PBEsol gives Pb₃CdSn₂Te₆ (space group Cmmm) an a of 6.341 Å, a cell parameter along the b axis of 18.89 Å, a c-axis length of 6.336 Å, a theoretical density of 7.602 g/cm^3, a mean distance to the closest neighbouring atom of 3.097 Å and an average distance from Te to its 6 nearest neighbors of 3.163 Å.